Calculations on tetragonal BaNi<sub>2</sub>SnSb in P4/nmm, no. 129 with PBEsol+DMFT yield a long-time d-shell moment in the paramagnet (maximum over sites) of 0.125 μ_B, a max. d-shell μ<sub>inst</sub> of 0.965 μ_B and a mass enhancement factor of 1.368.
Calculations on a thin (001)-oriented layer of YFe<sub>4</sub>Sn<sub>6</sub> (with a thickness of about 9 Å, orientation given in the ordered crystal's own axes) with PBEsol+DMFT yield a long-time d-shell moment in the paramagnet (maximum over sites) of 1.510 μ_B and a max. d-shell μ<sub>inst</sub> of 2.148 μ_B.